DFT results

RhCo2Fe (space group Pmm2) was studied in BLYP (remark: not the ground state), where its density of states within about 0.2 eV of the Fermi level equals 1.451 states/eV per atom, its mean Fermi velocity equals 2.201 10⁵ m/s, its spin polarisation near the Fermi level equals -1.00 % and its largest spin moment on one atom equals 2.416 μB. SnPd2Zr2 (space group P4/mbm) was studied in r2SCAN, where its density of states within about 0.2 eV of the Fermi level equals 0.460 states/eV per atom. Within PBEsol, TiTaRe2Mo2 (space group Imm2) (at 10 GPa) is found to have a density of states within about 0.2 eV of the Fermi level of 1.077 states/eV per atom. Within LDA, Cr2TaMoC4 (space group Pmm2) (-0.75% uniaxial strain along [010]) is found to have a density of states within about 0.2 eV of the Fermi level of 0.482 states/eV per atom. PbV3 (space group Cmcm) was studied in LDA, where its density of states within about 0.2 eV of the Fermi level equals 0.878 states/eV per atom. Sn3In (space group I-42d) was studied in HSE06, where its density of states within about 0.2 eV of the Fermi level equals 0.440 states/eV per atom. W2CrTa3C3 (space group P3m1) was studied in SCAN, where its density of states within about 0.2 eV of the Fermi level equals 0.370 states/eV per atom. NbHf2Mg2 (space group I4/mmm) was studied in PBEsol, where its density of states within about 0.2 eV of the Fermi level equals 0.717 states/eV per atom. WLuO4 (space group Cmmm) was studied in LDA, where its density of states within about 0.2 eV of the Fermi level equals 0.471 states/eV per atom. Within AM05, Co3AlSc2 (space group R-3m) is found to have a density of states within about 0.2 eV of the Fermi level of 1.185 states/eV per atom. Within r²SCAN+rVV10, hcp platinum (space group P63/mmc) is found to have a density of states within about 0.2 eV of the Fermi level of 1.597 states/eV per atom. Within PBEsol, Al2PtCo3Ir2 (space group Pmmm) (+1% (001) biaxial strain, out-of-plane dimension fixed) is found to have a density of states within about 0.2 eV of the Fermi level of 1.194 states/eV per atom, a spin polarisation near the Fermi level of -36.08 %, a largest spin moment on one atom of 1.624 μB, an energy relative to the unstrained cell of 3.839 meV/atom and a mean in-plane stress, positive in tension of 4.670 GPa.